Calculations on tetragonal Rh7ScCa2As3 (I-4m2) with r²SCAN yield a width of the hyperbolic region of 0.00 eV and a mean ε2 over 800–2500 nm (interband only, no Drude term) of 42.

With r²SCAN, we obtain for Fe2Ge (P-3m1) a width of the hyperbolic region of 0.00 eV and a mean ε2 over 800–2500 nm (interband only, no Drude term) of 31.

Calculations on orthorhombic AlZn4Mg (Immm) with r²SCAN yield a width of the hyperbolic region of 0.00 eV and a mean ε2 over 800–2500 nm (interband only, no Drude term) of 38.

With r²SCAN+rVV10, we obtain for monoclinic Bi3Au2 (P21/m) a width of the hyperbolic region of 0.00 eV and a mean ε2 over 800–2500 nm (interband only, no Drude term) of 62.

Calculations on tetragonal In2NiSc (I4/mmm) with r²SCAN yield a width of the hyperbolic region of 0.00 eV and a mean ε2 over 800–2500 nm (interband only, no Drude term) of 40.

Calculations on orthorhombic Ga4IrSr (Cmcm) with r²SCAN yield a width of the hyperbolic region of 0.00 eV and a mean ε2 over 800–2500 nm (interband only, no Drude term) of 50.

With r²SCAN, we obtain for tetragonal SnAu2Tb2 (P4/mbm) a width of the hyperbolic region of 0.00 eV and a mean ε2 over 800–2500 nm (interband only, no Drude term) of 37.

Calculations on tetragonal IrNi3Ca2Ge4 (P-4m2) with r²SCAN yield a width of the hyperbolic region of 0.00 eV and a mean ε2 over 800–2500 nm (interband only, no Drude term) of 41.

Calculations on tetragonal Ag3RuSc2 (P4/mmm) with r²SCAN yield a width of the hyperbolic region of 0.00 eV and a mean ε2 over 800–2500 nm (interband only, no Drude term) of 38.

With r²SCAN, we obtain for monoclinic Ga4Au2Mg3 (C2/m) a width of the hyperbolic region of 0.00 eV and a mean ε2 over 800–2500 nm (interband only, no Drude term) of 45.

With r²SCAN, we obtain for orthorhombic Cu2Pt3Fe2 (Cmmm) a width of the hyperbolic region of 0.00 eV and a mean ε2 over 800–2500 nm (interband only, no Drude term) of 42.

Calculations on Ca2RhB (R3m) with r²SCAN+rVV10 yield a width of the hyperbolic region of 0.17 eV and a mean ε2 over 800–2500 nm (interband only, no Drude term) of 14.

Calculations on InSnO2 (R-3m) with r²SCAN yield a width of the hyperbolic region of 2.18 eV and a mean ε2 over 800–2500 nm (interband only, no Drude term) of 5.9.

With r²SCAN, we obtain for hexagonal Al2Au3Zr (P63/mmc) a width of the hyperbolic region of 0.00 eV and a mean ε2 over 800–2500 nm (interband only, no Drude term) of 43.

Calculations on Ba2Pd4AuGa3 (P-4m2) with r²SCAN yield a width of the hyperbolic region of 0.00 eV and a mean ε2 over 800–2500 nm (interband only, no Drude term) of 34.

With r²SCAN, we obtain for hexagonal GaIn2Mg6 (P-62m) a width of the hyperbolic region of 0.00 eV and a mean ε2 over 800–2500 nm (interband only, no Drude term) of 43.